Computed values

According to r²SCAN+rVV10, Hg2CdTeSe2 [Imm2] has an average volume per atom of 30.7 A^3/atom.

According to r²SCAN+rVV10, Na3Mg4Sn4 [Immm] has a rigidity modulus of 15 GPa and a modulus of elasticity of 40 GPa.

According to r2SCAN, the LaMg6Ag4 (11-20) surface [P-6m2] has a work function φ of 3.48 eV.

According to r2SCAN, the (110) surface of CaBi2Ta2O9 (calcium bismuth tantalate) [Cmc2_1] has a specific surface energy of 1.09 J/m^2.

At the r2SCAN level, Y2Pd5Zn5 [Pmmm] shows a net magnetization of 0.00 Bohr magnetons per atom.

According to r²SCAN+rVV10, Cd2SnGeAs4 [I-4] has a K_0 of 61 GPa.

According to r2SCAN, the (31-1) surface of Co3In2O8 [C2/m] has a work function φ of 5.90 eV.

According to r2SCAN, CeNi2As2 [I4/mmm] has a net magnetization of 0.00 Bohr magnetons per atom.